r2SCAN run on Mg2V2O7 (C2/m) finished: ρ = 3.290 g/cm³, mean nearest-neighbour distance = 1.774 Å, lattice parameter a = 6.379 Å, unit-cell parameter b = 8.611 Å, cell length c = 4.940 Å, ∠(a, c) of the conventional cell = 102.5 degrees; vs expt.: Mg2V2O7 (triclinic, P-1): density 3.1 g/cm³
rVV10 run on SnBi2Se2Te2 (R3m) finished: ρ = 6.894 g/cm³, mean nearest-neighbour distance = 3.010 Å, lattice parameter a = 4.377 Å, cell length c = 41.36 Å, average distance from the Bi site to the atoms in its nearest-neighbour shell = 3.052 Å
PBEsol run on AgCuBi (I4mm) finished: ρ = 10.94 g/cm³, mean nearest-neighbour distance = 2.770 Å, lattice parameter a = 3.335 Å, cell length c = 10.39 Å, average Bi-site bond length (14 nearest neighbors) = 3.174 Å
PBEsol run on BaSrSn2S6 (Amm2) finished: ρ = 4.691 g/cm³, mean nearest-neighbour distance = 2.665 Å, lattice parameter a = 9.672 Å, unit-cell parameter b = 3.833 Å, cell length c = 12.50 Å, average S-site bond length (2 nearest neighbors) = 2.591 Å
PBEsol run on Hf4CuC2S (P-6m2) finished: ρ = 11.71 g/cm³, mean nearest-neighbour distance = 2.376 Å, lattice parameter a = 3.287 Å, cell length c = 12.64 Å, average Cu-site bond length (12 nearest neighbors) = 3.035 Å
r2SCAN run on In4NAs2Bi (P3m1) finished: ρ = 6.376 g/cm³, mean nearest-neighbour distance = 2.508 Å, lattice parameter a = 4.180 Å, cell length c = 14.32 Å, average Bi-site bond length (4 nearest neighbors) = 2.891 Å
r2SCAN run on Ti3TaGe2 (P-3m1) finished: ρ = 8.221 g/cm³, mean nearest-neighbour distance = 2.642 Å, lattice parameter a = 4.496 Å, cell length c = 5.420 Å, average Ge-site bond length (11 nearest neighbors) = 2.802 Å
r2SCAN run on Ta6Ge2P (P-62m) finished: ρ = 14.28 g/cm³, mean nearest-neighbour distance = 2.612 Å, lattice parameter a = 7.109 Å, cell length c = 3.353 Å, average distance from the Ta site to the atoms in its nearest-neighbour shell = 2.893 Å